Simulation summary

LAK on r²SCAN geometries run on amorphous In-Ga-Zn oxide (In:Ga:Zn = 5:1:3), H atom (of a hydroxyl; nearest O at 0.983 and 1.88 Å; its O has In at 2.18 Å (which has 6 O), In at 2.20 Å (5 O), Zn at 2.33 Å (5 O)) at interstitial H (charge +1; as a hydroxyl; nearest metals In at 2.5 Å, In at 2.7 Å, Zn at 2.8 Å, In at 2.9 Å and In at 3.0 Å) (remark: such values missed their lab check, which had only other elements; a learned potential made the glass) finished: quadrupolar coupling C_Q(²H) = 0.242 MHz, ηQ = 0.03